{"formula": "ordered PbHf0.25Zr0.75S3", "sg": "No. 6", "xc": "PBEsol", "hole effective mass (harmonic mean over directions) [m0]": 0.685}
{"formula": "CaSeO4", "sg": "I41/a", "xc": "PBEsol", "hole effective mass (harmonic mean over directions) [m0]": 5.857}
{"formula": "LiAgB2S4", "sg": "No. 82", "case": "+1.12% [110]/[001] shear strain", "xc": "HSE06", "remark": "doubtful", "hole effective mass (harmonic mean over directions) [m0]": 1.022}
{"formula": "Mg3Be3Se5Te", "sg": "P3m1", "xc": "r2SCAN", "hole effective mass (harmonic mean over directions) [m0]": 0.413, "G_H [GPa]": 25.28, "Young's modulus E in the Hill approximation [GPa]": 66.25, "C11 [GPa]": 94.87, "C12 [GPa]": 37.62}